Computed values

- RuCo6(10-11) surface in R-3, film thickness 8.3 Å: r2SCAN+rVV10 density of states within about 0.2 eV of the Fermi level 0.819 states/eV per atom, spin polarisation near the Fermi level -67.02 %, largest spin moment on one atom 2.191 μB
- ScPt2Zn in P4/mmm: OFR2 density of states within about 0.2 eV of the Fermi level 0.265 states/eV per atom, mean Fermi velocity 7.925 10⁵ m/s
- Ir3Zn7 in C2/m: HSE density of states within about 0.2 eV of the Fermi level 0.218 states/eV per atom
- Y5Te(110) surface in P4/mmm, film thickness 8.0 Å: GGA-PBEsol density of states within about 0.2 eV of the Fermi level 1.512 states/eV per atom
- IrRh2Co4(100) surface in C2/m, film thickness 8.5 Å: HSE12s density of states within about 0.2 eV of the Fermi level 0.359 states/eV per atom, spin polarisation near the Fermi level -30.04 %, largest spin moment on one atom 2.518 μB
- Y3PSe2(11-20) surface in P-3m1, film thickness 8.0 Å: GGA-PBEsol density of states within about 0.2 eV of the Fermi level 0.526 states/eV per atom
- Ba3Al2GeSi(100) surface in Imm2, film thickness 10.7 Å: HISS density of states within about 0.2 eV of the Fermi level 0.688 states/eV per atom
- NbAu2Ag, (110)-oriented slab, thickness: approx. 8 Å: GGA-PBEsol density of states within about 0.2 eV of the Fermi level 0.847 states/eV per atom